First-principles data

4H-carborundum, Mg_{Si} defect, 4H polytype, charge +1, C3v symmetry, local vibrational mode: the 2nd highest of 3, mostly of atoms other than the defect's Mg, degenerate, in a phonon gap
functional: DFT-r2SCAN
remark: its lab check passed, but had no case like this
harmonic wavenumber: 652 cm-1

m-hafnium dioxide, Sn_{Hf}-O_{i} pair, charge +1, spin 1/2, about C1 symmetry, nucleus: O with 3 Hf at 2.07 to 2.13 Å and 1 O at 2.18 Å, 2.18 Å from the atom with the most spin
functional: DD-PBE0 on HSE06 geometries
isotropic ¹⁷O hyperfine coupling a: -33.6 MHz
axial ¹⁷O hyperfine coupling b (A∥ = a + 2b): -35.7 MHz
quadrupole coupling eQVzz/h of ¹⁷O: -2.28 MHz
net spin on the atom (in its Voronoi cell): 0.210 electrons

uncovered, distorted (100) face of TaN in its cubic phase, surface Ta atom (bonded to 5 N, and to C of the adsorbate; 0.6 Å below the adsorbate-free surface's top heavy atom) beside intact adsorbed CF3COOH, θ = 0.65 nm⁻²
functional: r2SCAN+rVV10
remark: the thin slab distorts; the surface is metastable, as it has a lower form
shortest bond length Ta-N: 2.21 Å
longest bond length Ta-N: 2.30 Å
bond length Ta-C (to the adsorbate): 2.27 Å

wurtzite Zn0.67Mg0.33O:In with 4.17% cation-site substitution and 2.08% of cation sites vacant for charge compensation, no applied stress, one quasirandom Zn29Mg16In2O48 supercell, single-domain homogeneous reversal by way of the h-BN-type structure
functional: DFT (LDA)
remark: not checked against measurements
switching barrier: 33.3 meV per formula unit
energy of the reversed state relative to the start, with the dopants left in place: 0.3 meV per formula unit
spontaneous polarization (half the charge switched along c): 77.4 μC/cm²

CuAu-I ordered GaInAs2 (P-4m2), Si_{In} defect, In/Ga alternating (001) planes as a model of a mostly random alloy, q = +1, D2d site symmetry
functional: DFT-r2SCAN
mean distance from Si to 4 As neighbours (for the defect's Si, 64-site cell, one k-point): 2.419 Å
net spin moment: 0 μB

bare w-ZnO(10-10), O atom (bonded to Mo) of intact adsorbed MoO2Cl2, θ = 0.75 nm⁻²
functional: PBEsol ΔSCF on r2SCAN+rVV10 geometries
remark: not checked against measurements; partly dissociated, with a bond stretched by over 18%; at best metastable, as a reacted form is lower; less sure, as electrons probably drifted into a level that the hole pulls down
core-level O 1s binding-energy shift (relative to O bonded to Mo in gaseous MoO2Cl2): -1.97 eV

hydroxylated m-ZrO2(001) surface with 7.5 nm⁻² of bridging OH, reaction O-H* + TaCl5 → O-TaCl4* + HCl (first ligand exchange), 1.07 nm² surface cell
functional: HSE06-D3(BJ)//r2SCAN+rVV10
remark: r2SCAN+rVV10 missed its lab check on barriers; a higher saddle may lie on the way; a lower path may exist; the saddle may be that of another motion
activation barrier (from an intermediate): 1.55 eV
transition-state energy (relative to the separated reactants): -1.34 eV
reverse barrier (from an intermediate): 1.35 eV

ruthenium metal (Ru) (P6_3/mmc), Al-Ti complex formed by replacing two Ru atoms with one Al and one Ti, 96-site supercell, pair separation 2.77 Å, lattice-site separation 2.65 Å, 4 common host neighbors
functional: PBEsol on rescaled r2SCAN geometries
remark: the same calculation in r2SCAN missed its lab check on indium's pairs in Cu and Ag; may not be converged with the k-mesh
binding energy (positive if they attract): -0.019 eV

amorphous In-Ga-Zn-O (In:Ga:Zn = 2:1:3), Ga atom (bonded to 4 O; 3.91 Å from the defect) at interstitial H (charge -1; as H on metal; nearest metals Ga at 1.6 Å, In at 2.1 Å, In at 2.9 Å, Zn at 3.4 Å and Ga at 3.7 Å)
functional: DFT-r2SCAN
remark: such values missed their lab check; a learned potential made the glass; usually not the lowest form at this charge; includes a lasting rearrangement of the glass; the sign means little, as η is near 1
quadrupole coupling C_Q of ⁷¹Ga: 19.5 MHz
field-gradient asymmetry η: 0.94

surface reaction Si3H8* → SiH3SiH2SiH2* + H* on CoSi (100), Co/Si-terminated, carrying 1.9 EtCp per nm² beforehand, 1.56 nm² surface supercell
functional: rev-vdW-DF2
remark: this method missed its lab check on clean surfaces' barriers; the barrier may be too low, as DFT didn't follow the whole path; the clean surface's cell may differ in width; the clean surface's value is doubtful
energy of the transition state less that on the clean surface, both relative to the gas: 0.82 eV

aqueous-phase scission of the indium–nitrogen bond in In(OH)2(H2O)-NH2 (a molecular model for InN) by HCl, route starting with metal binding of the new group, in 1 M pre-associated etchant with 3 extra explicit solvent waters
functional: ωB97M-V/SMD//B3LYP-D4
remark: this method missed its lab check; includes the metal's uptake of water; the metal may hold too few waters
Gibbs energy of the reactant complex relative to the separated reactants (25 °C): -63.5 kJ/mol
Gibbs energy of the first transition state relative to the separated reactants (In-Cl forms, 25 °C): -46.2 kJ/mol
Gibbs energy of the intermediate relative to the separated reactants (with the bond whole and a new group other than water on the metal, 25 °C): -83.4 kJ/mol
Gibbs energy of the second transition state relative to the separated reactants (In-N breaks, 25 °C): -33.4 kJ/mol
Gibbs energy of the product complex relative to the separated reactants (25 °C): -57.6 kJ/mol

the reactant complex of the gas-phase protolysis Zr(N(CH3)2)4 + N2H4 → Zr(N(CH3)2)3(NH2NH) + HN(CH3)2, singlet
functional: PBE0-D3(BJ)//ωB97X-D3(BJ)
remark: not checked against measurements
enthalpy at 298 K relative to the separated reactants: -50.1 kJ/mol

bare Ti(0001), surface Ti atom (bonded to 9 Ti, and to Cl and W of the adsorbate; 0.1 Å above the adsorbate-free surface's top heavy atom; one of 2 alike) beside the adsorbed product of the step WCl5 → WCl4* + Cl*, coverage 0.84 per nm²
functional: RPBE ΔSCF on r2SCAN+rVV10 geometries
remark: its lab check passed, but had no case like this; the product may have lower forms
core-level Ti 2p3/2 binding energy (from the Fermi level, calibrated to one measured line): 453.71 eV
core-level Ti 2p3/2 binding-energy shift (relative to the substrate's own line): -0.03 eV

α-aluminium oxide, Ta_{i} defect, charge 0, spin 1/2, about C1 symmetry, nucleus: Al with 6 O at 1.83 to 2.05 Å, 2.96 Å from the atom with the most spin
functional: DFT-HSE06
remark: the isotropic part lacks core polarization
principal ²⁷Al hyperfine value (smallest in size): 18.8 MHz
principal ²⁷Al hyperfine value (middle in size): 19.1 MHz
principal ²⁷Al hyperfine value (largest in size): 20.6 MHz

non-polar orthorhombic (Pbcn) Hf0.5Zr0.5O2 with S on 6.25% of the anion sites, zero pressure, one Hf16Zr16O60S4 SQS
functional: r2SCAN+rVV10
remark: not checked against measurements
energy relative to the polar Pca21 phase: 35.4 meV per formula unit

Al2SiO5/GaN(0001) interface with a nearby oxygen vacancy, 2.4 Å into the amorphous Al2SiO5 from interface 1, the Ga face, (0001), of GaN against Al2SiO5, total charge 0, reaction: Si-Si + H2 → Si-H + H-Si
functional: r2SCAN + transition-state theory with a kT/h prefactor
remark: one path at one site in one model; the reactants have a lower arrangement; not checked against measurements
log10 of the zero-point-corrected forward rate per second (at 125 °C): 8.1
log10 of the zero-point-corrected forward rate per second (at 400 °C): 10.3